Zr₄Al₂CN in P-31m
functional: WC
remark: doubtful: it includes the strain energy of another functional's geometry
energy relative to the ordered P-3m1 structure: -17.71 meV/atom

ordered Mg₀.₅Zn₀.₅O in P3m1
functional: DFT (r2SCAN)
energy relative to the ordered P-3m1 structure: -0.774 meV/atom

ordered Sn₀.₇₅Ge₀.₂₅Se₂ in P2/m
functional: PET-MAD-S 1.6+D3(BJ) (machine-learned potential)
energy relative to the ordered P-3m1 structure: 0.711 meV/atom